First-principles data

Within WC, chalcopyrite Ga₀.₅Al₀.₅P (remark: doubtful: it includes the strain energy of another functional's geometry) is found to have an energy difference ΔE with respect to the P4̄m2 phase of -0.84 meV/atom.
Within BLYP, GaAlN2 [P3m1] (remark: doubtful: it includes the strain energy of another functional's geometry) is found to have an energy difference ΔE with respect to the P4̄m2 phase of -2.98 meV/atom.
Within r2SCAN+D4, BeZnTe2 [Pmn21] (remark: doubtful: it includes the strain energy of another functional's geometry) is found to have an energy difference ΔE with respect to the P4̄m2 phase of -4.91 meV/atom.